- tetragonal calcium magnesium tin oxide CaMg₃₀SnO₃₂ in P4/mmm: r²SCAN formation energy per atom -2.85 eV per atom
- monoclinic europium gallium arsenide Eu₃Ga₂As₄ in C2/c: r2SCAN+rVV10 formation energy per atom -1.06 eV per atom
- hexagonal CDy₅Si₃ in P6₃/mcm: r²SCAN formation energy per atom -0.73 eV per atom
- orthorhombic Ba₂SrGa₂Sn₂ intermetallic in Immm: r²SCAN formation energy per atom -0.72 eV per atom
- tetragonal SbTeY in I4/mmm: r2SCAN+rVV10 formation energy per atom -1.29 eV per atom
- triclinic Ga₂HgSeTe₃ in P1: r2SCAN+rVV10 formation energy per atom -0.40 eV per atom
- orthorhombic C₈H₅FeNO₂ in P2₁2₁2₁: r2SCAN+rVV10 formation energy per atom -0.14 eV per atom
- rhombohedral CaSc₂Pd₄Ga intermetallic in R3̄m: r²SCAN formation energy per atom -0.78 eV per atom
- orthorhombic CrMnCoGa intermetallic in Imm2: r²SCAN formation energy per atom -0.13 eV per atom
- monoclinic thallium mercury technetium fluoride TlHg₂TcF₆ in P2₁/m: r2SCAN+rVV10 formation energy per atom -1.86 eV per atom
- monoclinic H₂O₇P₂Yb in C2/c: r²SCAN formation energy per atom -2.28 eV per atom
- orthorhombic ZrRhPtAu intermetallic in Pmmm: r²SCAN formation energy per atom -0.84 eV per atom
- monoclinic Br₂Cl₆Hg₂PdRb₂ in C2/m: r2SCAN+rVV10 formation energy per atom -1.24 eV per atom
- Mg2Co3Ga4 in Fmmm: r²SCAN formation energy per atom -0.14 eV per atom
- monoclinic AsO₄Pd in Cm: r²SCAN formation energy per atom -0.84 eV per atom
- tetragonal ZrRh₄Zn₂In intermetallic in P4/mmm: r²SCAN formation energy per atom -0.70 eV per atom
- monoclinic GeLi₂NpSe₄ in P2/m: r²SCAN formation energy per atom -1.20 eV per atom
- tetragonal Ca₂Cu₃ZnAl₄ intermetallic in P4̄m2: r²SCAN formation energy per atom -0.28 eV per atom
- LaPdPO in P4/nmm: r²SCAN formation energy per atom -2.10 eV per atom
- C6H4Ag2N8 in Pna21: r2SCAN+rVV10 formation energy per atom 0.23 eV per atom
- monoclinic barium aluminum antimonide Ba₂Al₂Sb₃ in C2/m: r2SCAN+rVV10 formation energy per atom -0.76 eV per atom
- Na2YPaS4 in P2/m: r²SCAN formation energy per atom -1.90 eV per atom
- triclinic ordered Sr₂In₀.₅Ga₀.₅ in P1̄: r²SCAN formation energy per atom -0.35 eV per atom
- CuAuSb2 in Amm2: r²SCAN formation energy per atom 0.04 eV per atom
- monoclinic C₄Cr₁₆Si in C2/m: r²SCAN formation energy per atom 0.07 eV per atom
- tetragonal Co₁₄IrPt intermetallic in P4/mmm: r²SCAN formation energy per atom -0.01 eV per atom
- trigonal rubidium lead chromium fluoride RbPbCrF₆ in P3: r2SCAN+U formation energy per atom -2.92 eV per atom
- PdCu4 in I4/m: r²SCAN formation energy per atom -0.07 eV per atom
- cubic Y₄PtZn intermetallic in F4̄3m: r²SCAN formation energy per atom -0.61 eV per atom
- KNa2LiRh2O6 in C2/m: r²SCAN formation energy per atom -1.40 eV per atom
- YIrCu4 in F-43m: r²SCAN formation energy per atom -0.22 eV per atom
- triclinic Al₁₀O₄₈Si₁₄Sr₅ in P1: r²SCAN formation energy per atom -3.19 eV per atom